Calculated properties

One impact of a neutral 5 eV F atom on bare Si(100), with buckled dimers (p(2×2)) (incident along the normal, on a line that passes 1.79 Å from Si at the top and 0.84 Å from Si 1.4 Å below the top, slab at 0 K) was studied in PBEsol on r²SCAN geometries (remark: not checked against measurements; one trajectory, not a mean), where its lasting energy change (of the relaxed slab holding the F and whatever left it, at rest, over the untouched slab and the free projectile) equals -1.73 eV.